AgPuTeSe [C2/m] by r2SCAN+rVV10 -> sizes of spin moments (with spin-orbit coupling, Pu) 4.65 μB
orthorhombic SiTe2 (silicon ditelluride) [No. 72] by r2SCAN+rVV10 shifted to the HSE06 gap -> refractive index at 589 nm (along a) 3.00, refractive index at 589 nm (along b) 3.13, refractive index at 589 nm (along c) 3.63
monoclinic La2IrCu2 [No. 12] by r²SCAN -> resistivity times mean free path along worst axis 28.7 ×10⁻¹⁶ Ω m²
monoclinic BaP3NO11 [No. 14] by r2SCAN shifted to the HSE06 gap -> refractive index at long wavelengths 1.56, electronic permittivity 2.43, refractive index at 589 nm 1.58, birefringence at long wavelengths 0.134, birefringence at 589 nm 0.149, Abbe number 45
triclinic Sr2Co2O5 [No. 1] by r2SCAN+U shifted to the HSE06 gap -> refractive index at 589 nm (nearly perpendicular to the ab plane) 2.42, refractive index at 589 nm (at 23° from a) 3.01, refractive index at 589 nm (at 25° from b) 3.17
BiCuO2 [C2/m] by r²SCAN -> bulk over shear modulus 3.26, longitudinal sound speed 3.18 km/s, transverse sound speed 1.49 km/s, mean sound speed 1.67 km/s, Debye temperature 193 K, minimum lattice thermal conductivity 0.51 W/(m K)
orthorhombic BaHfTe3 [No. 62] by r2SCAN+rVV10 -> electron mass (along b) 0.29 m_e, electron mass (along a) 0.71 m_e, electron mass (along c) 1.7 m_e
tetragonal Ca4CdO5 [No. 87] by r²SCAN -> energy of formation -2.84 eV per atom
monoclinic Li2Ca5F12 [No. 12] by r²SCAN -> electron density of states mass 0.63 m_e, effective density of conduction states at 300 K 1.3e+19 per cm³, distance to the next conduction band 1.01 eV, hole mass 4.7 m_e, hole density of states mass 14 m_e, effective density of valence states at 300 K 1.3e+21 per cm³
monoclinic YGaCl4 [No. 15] by r2SCAN+rVV10 shifted to the HSE06 gap -> refractive index at long wavelengths 1.88, electronic permittivity 3.53, refractive index at 589 nm 1.93, birefringence at long wavelengths 0.039, birefringence at 589 nm 0.046, Abbe number 24
triclinic C11H18CdO10 [No. 2] by r2SCAN+rVV10 -> hole mass (at 15° from the normal to the bc plane) 14 m_e, hole mass (at 14° from b) 48 m_e
orthorhombic IrGaAl2 [No. 63] by r²SCAN -> energy of formation -0.54 eV per atom
tetragonal YMg2Pt9 [No. 123] by r²SCAN -> interband ε2 (0.5 eV) 85, interband ε2 (0.75 eV) 41, interband ε2 (1 eV) 33, interband ε2 (1.25 eV) 27, interband ε2 (1.5 eV) 23, interband ε2 (2 eV) 23
monoclinic SrGa2GeO6 [No. 15] by r²SCAN -> distance to the next valence band 0.11 eV
monoclinic La6NiRu2Cl3 [No. 12] by r2SCAN+rVV10 -> mean interband ε2 from 800 to 2500 nm 15
orthorhombic Ni2Ir [No. 63] by r²SCAN -> mean spins with what they induce (Ir) 0.58 μB
monoclinic Nb5In2 [No. 12] by r²SCAN -> plasma frequency 2.77 eV, rms Fermi velocity 2.46 ×10⁵ m/s, resistivity times mean free path 17.2 ×10⁻¹⁶ Ω m², lowest plasma frequency 2.25 eV, highest plasma frequency 3.30 eV, resistivity times mean free path along best axis 12.8 ×10⁻¹⁶ Ω m²
Cs2VF6 [Immm] by HSE06 -> calculated least direct gap 3.36 eV
Ta4WMo [P4/mmm] by r²SCAN -> plasma frequency 6.60 eV, rms Fermi velocity 5.66 ×10⁵ m/s, resistivity times mean free path 7.00 ×10⁻¹⁶ Ω m², lowest plasma frequency 4.79 eV, highest plasma frequency 7.34 eV, resistivity times mean free path along best axis 5.66 ×10⁻¹⁶ Ω m²
BaSr3In3 [R-3m] by r²SCAN -> mean Bader charge (Ba) 1.02 e, mean Bader charge (Sr) 1.26 e, mean Bader charge (In) -1.60 e
monoclinic MnFe3Te4 [No. 8] by r²SCAN -> gap slope with pressure -69.3 meV/GPa, calculated gap slope with log volume 1.86 eV, calculated least direct gap slope with log volume 1.90 eV, log moment slope with log volume 0.26, hydrostatic bulk modulus 26.8 GPa
monoclinic La6GeAs3P2 [No. 12] by r2SCAN+rVV10 -> unscreened plasma energy of free electrons 2.17 eV, least unscreened plasma energy over polarisations 1.95 eV, lowest plasmon 10.53 eV, sunlight absorbed by an opaque piece 65 %, daylight through a 10 nm film 50 %, width of hyperbolic range 0.00 eV
rhombohedral NaPu2F7 [No. 166] by r²SCAN -> energy above hull 61 meV/atom, cohesive energy 5.26 eV/atom, density 6.78 g/cm³, formation energy with spin-orbit coupling -3.855 eV/atom
monoclinic KThO(AsO4) [No. 15] by r²SCAN -> calculated band gap 3.54 eV